Simulation summary

CuAu-ordered Ga0.5Al0.5As was studied in DFT (r2SCAN), where its ΔE_f equals -0.5 eV/atom.
Within r²SCAN+rVV10, a random alloy of Hf0.619Pt0.381Se2 in P-3m1 is found to have a ΔE_f of -1.1 eV/atom.
Within r²SCAN+rVV10, monoclinic ordered AgAlTe1.5Se0.5 in C2 is found to have a ΔE_f of -0.5 eV/atom.
Experiment gives CdSe (α, P63mc) a formation enthalpy of -147.7 kJ/mol, or -0.7654 eV/atom (298.15 K, second-law evaluation, Knudsen effusion vapour pressure). Within r²SCAN+rVV10, zinc-blende CdSe in F-43m is found to have a ΔE_f of -0.7 eV/atom.
trigonal barium zincate (BaZnO2) in P3121 was studied in DFT (r2SCAN), where its ΔE_f equals -2.3 eV/atom.
Within r²SCAN+rVV10, triclinic ordered SnSe0.5S1.5 in P-1 is found to have a ΔE_f of -0.5 eV/atom.
YAgZrS4 in Imma was studied in DFT (r2SCAN), where its ΔE_f equals -1.7 eV/atom.
A disordered solid solution of Pt0.143Sn0.857Se2 in P-3m1 was studied in r²SCAN+rVV10, where its ΔE_f equals -0.5 eV/atom.
Experimentally, SnS (Pnma) has a formation enthalpy of -25 kcal/mol (298 K). Within r²SCAN+rVV10, β-tin monosulfide is found to have a ΔE_f of -0.5 eV/atom.
When SrMoO3 (Pm-3m) is measured, the formation enthalpy is -1280 kJ/mol. Within r²SCAN+U, tetragonal strontium molybdate(IV) (SrMoO3) in P4/mmm is found to have a ΔE_f of -2.6 eV/atom.
trigonal Mg3Ta6O11 in P-3m1 was studied in DFT (r2SCAN), where its ΔE_f equals -2.7 eV/atom.
Within r²SCAN+U, a disordered solid solution of LuRh0.5V0.5O3 in Pnma is found to have a ΔE_f of -2.9 eV/atom.
Within DFT (r2SCAN), a disordered solid solution of Mo3Ge0.25Ga0.75 in Pm-3n is found to have a ΔE_f of -0.2 eV/atom.
A disordered solid solution of Ga0.108Al0.892P in F-43m was studied in DFT (r2SCAN), where its ΔE_f equals -0.7 eV/atom.
A disordered solid solution of V0.375Ge0.625S in Pnma was studied in r²SCAN+rVV10, where its ΔE_f equals -0.5 eV/atom.
Within DFT (r2SCAN), monoclinic Ba2Sn3O8 in C2/m is found to have a ΔE_f of -2.3 eV/atom.
A disordered solid solution of Zn0.896Mg0.104Se in P63mc was studied in r²SCAN+rVV10, where its ΔE_f equals -0.9 eV/atom.
A random alloy of B0.625Al0.375N in P63/mmc was studied in r²SCAN+rVV10 (remark: The cell didn't keep the structure that is given, since its atoms lie 0.38 Å (rms) from their sites, so its values are those of a distorted form), where its ΔE_f equals -1.2 eV/atom.
Within r²SCAN+rVV10, a disordered solid solution of Cr0.5Bi1.5S3 in P1 (remark: The cell didn't keep the structure that is given, since its atoms moved up to 1.3 Å from their sites, so its values are those of a distorted form) is found to have a ΔE_f of -0.5 eV/atom.
Within r²SCAN+U, a disordered solid solution of Ni2Si0.625Ge0.375O4 in Fd-3m is found to have a ΔE_f of -1.9 eV/atom.
tetragonal ordered Mg0.5Zn0.5Se in P-4m2 was studied in r²SCAN+rVV10, where its ΔE_f equals -1.1 eV/atom.
Within r²SCAN+rVV10, a disordered solid solution of Ag0.65Cu0.35GaTe2 in I-42d is found to have a ΔE_f of -0.3 eV/atom.
Within DFT (r2SCAN), a disordered solid solution of Ga0.031B0.969N in F-43m is found to have a ΔE_f of -1.3 eV/atom.
A disordered solid solution of LuBiRu2O7 in Fd-3m was studied in DFT (r2SCAN), where its ΔE_f equals -1.8 eV/atom.